Simulation summary

According to r²SCAN+rVV10 shifted to the HSE06 gap, monoclinic C₇H₁₂O₁₀SZn in Cc has a threshold energy for direct absorption of 1 per micrometer of 4.29 eV, a calculated absorption onset energy minus bandgap of 0.00 eV, a threshold energy for direct absorption of 10 per micrometer of 4.32 eV, a direct contribution to the absorption coefficient at 589 nm of 0.00 per μm and an ideal solar cell efficiency for a 0.5 μm thick absorber with direct absorption only of 0.0 %.